| Crystal | Space group | Case | Method | Remark | Only stable charge state q [e] |
|---|---|---|---|---|---|
| ordered Ga$_{0.75}$Al$_{0.25}$P | P-43m | Gd replacing Ga, an ordered alloy | r2SCAN with HSE06 band edges | - | 0.00 |
| zinc-blende ZnS | - | Co replacing Zn | DD-RSH-CAM | this method missed its lab check | 0.00 |
| ZnTe | - | Ca replacing Zn | r2SCAN+rVV10 with HSE06 band edges | - | 0.00 |
| galena (PbS) | Fm-3m | Ba replacing Pb | DD-RSH-CAM | this method missed its lab check | 0.00 |
| MgZn7Se8 | F-43m | Ca on Zn's site, an ordered alloy, on the 4b site with 4 Se neighbours at a mean 2.47 Å | HSE06 hybrid DFT | - | 0.00 |